Compound, Symmetry, Case, Method, Median speed (heat carriers) [km/s]
monoclinic MgMnP2O7, C2, at 300 K, r²SCAN+U, 2.3